Calculated properties

According to r2SCAN+rVV10, La3Bi (Pm-3m) has a compression modulus of 47 GPa.

At the r2SCAN+rVV10 level, BaTaSbS$_6$ (P312) shows a compression modulus of 45 GPa.

According to DFT-r2SCAN, ScRuRhIn (Pmmm) has a compression modulus of 167 GPa.

According to DFT-r2SCAN, CaNiC$_2$ (Amm2) has a compression modulus of 120 GPa.

At the DFT-r2SCAN level, UOs2Si2 (I4/mmm) shows a compression modulus of 189 GPa.

At the DFT-r2SCAN level, ordered Ta$_{0.25}$Nb$_{0.75}$Mn$_2$ (P1) shows a compression modulus of 96 GPa.

At the DFT-r2SCAN level, Rh3Sn (P63/mmc) shows a compression modulus of 223 GPa.

At the DFT-r2SCAN level, Cr3Rh4Ge (I4/mmm) shows a compression modulus of 198 GPa.